Simulation summary

With HSE06 on r²SCAN geometries, we obtain for an O atom (bonded to 3 Ga; 3.78 Å from the defect) at an O vacancy holding one H (charge -1; as H on metal; the missing O was bonded to 2 In and 1 Ga; nearest metals Ga at 1.6 Å, In at 1.9 Å, In at 2.3 Å, In at 3.2 Å and Zn at 3.3 Å) in amorphous In-Ga-Zn-O (In:Ga:Zn = 1:2:1) (remark: such values missed their lab check; a learned potential made the glass; metals trap two of the electrons, and in HSE06 such forms are almost never as stable as charge +1) a quadrupole coupling C_Q of ¹⁷O of 6.16 MHz.
Calculations on an O atom (bonded to 1 In, 1 Ga and 2 Zn at 1.96 to 2.23 Å) in amorphous In-Ga-Zn-O (In:Ga:Zn = 4:1:1) (defect-free, melt-quenched sample 3) with HSE06 on r²SCAN geometries (remark: such values missed their lab check; a learned potential made the glass; the sign means little, as η is near 1) yield a quadrupole coupling C_Q of ¹⁷O of 2.09 MHz.
Calculations on an O atom (bonded to 1 In and 3 Zn; 3.24 Å from the defect) at an O vacancy holding one H (charge +1; as H on metal; the missing O was bonded to 1 In, 1 Ga and 2 Zn; nearest metals Ga at 1.8 Å, Zn at 2.0 Å, In at 2.1 Å, Zn at 2.7 Å and Zn at 3.0 Å) in amorphous In-Ga-Zn-O (In:Ga:Zn = 5:1:6) with HSE06 on r²SCAN geometries (remark: such values missed their lab check; a learned potential made the glass) yield a quadrupole coupling C_Q of ¹⁷O of 2.79 MHz.
With HSE06 on r²SCAN geometries, we obtain for an O atom (neighbours Zn at 2.01 Å (which has 5 O), In at 2.08 Å (5 O), In at 2.16 Å (5 O), Ga at 2.16 Å (4 O); 2.57 Å from the defect) at an O vacancy holding one H (charge +1; as H on metal; the missing O was bonded to 1 In, 2 Ga and 1 Zn; nearest metals Ga at 1.9 Å, Zn at 2.1 Å, In at 2.3 Å, Ga at 2.5 Å and Ga at 2.9 Å) in glassy InGaZnO4 (remark: such values missed their lab check; a learned potential made the glass) a quadrupole coupling C_Q of ¹⁷O of -2.07 MHz and a field-gradient asymmetry η of 0.06.
With LAK on r²SCAN geometries, we obtain for an O atom (bonded to 3 In and 1 Zn at 1.98 to 2.46 Å) in amorphous In-Ga-Zn oxide (In:Ga:Zn = 3:1:1) (defect-free, quenched sample 3) (remark: such values missed their lab check; a learned potential made the glass) a quadrupole coupling C_Q of ¹⁷O of 2.46 MHz.
With LAK on r²SCAN geometries, we obtain for an O atom (bonded to 2 In and 1 Zn; 3.01 Å from the defect) at an O vacancy holding one H (charge +1; as H on metal; the missing O was bonded to 2 In and 1 Zn; nearest metals Zn at 1.8 Å, In at 2.0 Å, In at 2.3 Å, In at 3.3 Å and Zn at 3.5 Å) in amorphous In-Ga-Zn-O (In:Ga:Zn = 2:1:3) (remark: such values missed their lab check; a learned potential made the glass) a quadrupole coupling C_Q of ¹⁷O of 4.85 MHz.
Calculations on an O atom (bonded to 4 In; 3.05 Å from the defect) at interstitial H (charge -1; as a hydroxyl; nearest metals In at 2.6 Å, In at 2.6 Å, Zn at 2.7 Å, In at 2.7 Å and In at 2.9 Å) in amorphous In-Zn-O with In:Zn = 1:1 with r2SCAN meta-GGA (remark: such values missed their lab check; a learned potential made the glass; it may ionize in a larger cell; metals trap two of the electrons, and in HSE06 such forms are almost never as stable as charge +1; the sign means little, as η is near 1) yield a quadrupole coupling C_Q of ¹⁷O of -1.95 MHz and a field-gradient asymmetry η of 0.99.
With HSE06 on r²SCAN geometries, we obtain for an O atom (bonded to 2 In and 1 Zn at 1.94 to 2.13 Å) in amorphous In-Ga-Zn oxide (In:Ga:Zn = 3:1:2) (defect-free, quenched sample 7) (remark: such values missed their lab check; a learned potential made the glass) a quadrupole coupling C_Q of ¹⁷O of -2.34 MHz.
With LAK on r²SCAN geometries, we obtain for an O atom (bonded to 2 In and 2 Ga; 2.75 Å from the defect) at interstitial H (charge -1; as H on metal; nearest metals Ga at 1.5 Å, Ga at 2.2 Å, Ga at 2.8 Å, Ga at 3.1 Å and Ga at 3.7 Å) in amorphous In-Ga-O with In:Ga = 1:2 (remark: such values missed their lab check; a learned potential made the glass; usually not the lowest form at this charge; includes a lasting rearrangement of the glass) a quadrupole coupling C_Q of ¹⁷O of 2.76 MHz.
With HSE06 on r²SCAN geometries, we obtain for an O atom (bonded to 1 In, 1 Ga and 1 Zn; 3.30 Å from the defect) at an O vacancy holding one H (charge -1; as H on metal; the missing O was bonded to 1 In, 1 Ga and 2 Zn; nearest metals Zn at 2.1 Å, In at 2.3 Å, Zn at 2.3 Å, Ga at 2.5 Å and Ga at 3.4 Å) in amorphous In-Ga-Zn oxide (In:Ga:Zn = 1:1:2) (remark: such values missed their lab check; a learned potential made the glass; metals trap two of the electrons, and in HSE06 such forms are almost never as stable as charge +1; includes a lasting rearrangement of the glass) a quadrupole coupling C_Q of ¹⁷O of -3.38 MHz.
With r2SCAN meta-GGA, we obtain for an O atom (bonded to 3 In; to 3 In and 1 Zn without the defect; 2.15 Å from the defect) at interstitial H (charge -1; as a hydroxyl; nearest metals Zn at 2.6 Å, In at 2.6 Å, Zn at 3.0 Å, In at 3.0 Å and In at 3.2 Å) in amorphous In-Ga-Zn oxide (In:Ga:Zn = 5:1:3) (remark: such values missed their lab check; a learned potential made the glass; it may ionize in a larger cell; metals trap two of the electrons, and in HSE06 such forms are almost never as stable as charge +1; includes a lasting rearrangement of the glass) a quadrupole coupling C_Q of ¹⁷O of 3.50 MHz and a field-gradient asymmetry η of 0.79.
Calculations on an O atom (bonded to 2 In and 2 Zn; 3.12 Å from the defect) at an O vacancy holding one H (charge +1; as H on metal; the missing O was bonded to 1 In and 3 Zn; nearest metals In at 1.9 Å, Zn at 2.0 Å, Zn at 2.0 Å, Zn at 2.3 Å and Zn at 3.4 Å) in amorphous In-Zn oxide (In:Zn = 1:3) with HSE06 on r²SCAN geometries (remark: such values missed their lab check; a learned potential made the glass; includes a lasting rearrangement of the glass; the sign means little, as η is near 1) yield a quadrupole coupling C_Q of ¹⁷O of -1.95 MHz.